Simulation summary

We ran r2SCAN+U on triclinic MgMoO4 [P-1, triclinic] and found that its bulk modulus B is 71 GPa.
When orthorhombic NdScTe6 [Pmmn, orthorhombic] is calculated with r2SCAN+rVV10, the bulk modulus B is 45 GPa.